DFT results

formula; symmetry; case; functional; mean distance to the closest neighbouring atom [Å]; shortest Ge–X distance (X in the first shell) [Å]; maximum distance from Ge to its first-shell neighbors [Å]
Ti₃Pt₃GeSi₂; P-6, no. 174; under +1.12% shear between [1-100] and [0001]; PBE; 2.517; 2.506; 2.753